* PdS₂/MoTe₂ vdW heterojunction: r²SCAN+rVV10 with HSE06 band edges CBM of PdS₂ relative to MoTe₂ -0.235 eV
* PtS₂/WSe₂ vdW heterojunction: r²SCAN+rVV10 with HSE06 band edges CBM of PtS₂ relative to WSe₂ -0.723 eV